Computed values

ordered Sn₀.₅Ge₀.₅S in Pmc2₁, no. 26 (superlattice with a 1 + 1 repeat) was studied in WC, where its hole eff. mass (directional harmonic avg.) equals 0.672 mₑ.

Within PBEsol, ordered ZrTe₀.₅Se₀.₅ in Pmc2₁, no. 26 (superlattice with a 1 + 1 repeat) is found to have a mean atomic volume of 22 A^3/atom.

Mg2LiY in P4/mmm (4 + 4 superlattice) was studied in PBEsol, where its formation enthalpy equals -0.1 eV/atom.

WPtRhCo in Pma2, no. 28 (superlattice with a 2 + 2 repeat) was studied in HSE06, where its net spin moment equals 0.4 Bohr magnetons per atom.

Within OFR2, ordered CuSi₀.₅Ge₀.₅AsTe in R3m, no. 160 (superlattice with a 1 + 1 repeat) is found to have a D(E) averaged from about 0.4 eV below to about 0.4 eV above EF of 0.294 states/eV per atom.

Within r2SCAN, YIrAs in I41md is found to have a D(E) averaged from about 0.4 eV below to about 0.4 eV above EF of 0.460 states/eV per atom.

La₂CuAuIn₂Ga₄ in Pmm2, no. 25 (superlattice with a 1 + 1 repeat) was studied in PBEsol, where its D(E) averaged from about 0.4 eV below to about 0.4 eV above EF equals 0.313 states/eV per atom.

Within BEEF-vdW, ZrNb₂N in P4/nmm, no. 129 is found to have a D(E) averaged from about 0.4 eV below to about 0.4 eV above EF of 0.808 states/eV per atom.

Within PBEsol, TaNbCrMoC₂ in P3m1, no. 156 (superlattice with a 2 + 2 repeat) is found to have a mean atomic volume of 12 A^3/atom.

NaAgCd₂In₂S₆ in Pm, no. 6 (superlattice with a 1 + 1 repeat) was studied in LAK (remark: doubtful: it includes the strain energy of another functional's geometry), where its formation enthalpy equals -0.9 eV/atom.

Within PET-MAD-S 1.6 (machine-learned potential), ordered In₀.₅Ga₀.₅VO₄ in P1̄, no. 2 (superlattice with a 2 + 2 repeat) is found to have a mean atomic volume of 10 A^3/atom.

Within PBEsol, Pt₁₀SnPb in Pmma, no. 51 (superlattice with a 2 + 2 repeat) is found to have a mean atomic volume of 16 A^3/atom.

Within PBEsol, ordered Ag₂Si₀.₅Ge₀.₅STe₂ in Cm, no. 8 (superlattice with a 2 + 2 repeat) is found to have a mean atomic volume of 26 A^3/atom.

VFe₂Ni₂ in C2/m, no. 12 was studied in PBEsol (remark: not the ground state; doubtful), where its formation enthalpy equals -0.1 eV/atom.

Within vdW-DF3-opt2, LiNbO3-type lithium metatantalate is found to have an effective mass of electrons of 1.02 mₑ.

Within r2SCAN, CdCoNiIn in F4̄3m, no. 216 (remark: not the ground state) is found to have a D(E) averaged from about 0.4 eV below to about 0.4 eV above EF of 0.482 states/eV per atom, a spin polarization near EF of -22.48 % and a max. atomic spin moment ms of 1.608 μ_B.